First-principles data

| Crystal | Symmetry | Method | Result |
|---|---|---|---|
| MoLiO₂ | I4₁/amd | r²SCAN+U | site magnetic moment (max.) 1.66 μ_B; μ_0M_s 0.00 T; ferromagnetic stabilization energy relative to the lowest competing magnetic order -235 meV per magnetic atom |
| FeBi₂O₅ | P1 | r²SCAN+U+rVV10 | net magnetization 0.00 μB/atom |
| AlBe₆Fe₆ | R3̄m | DFT-r2SCAN | mean atomic volume 10.0 A^3/atom |
| Mn₂GeSe₅ | P1̄ | HSE06+D3 | calculated bandgap 0.43 eV |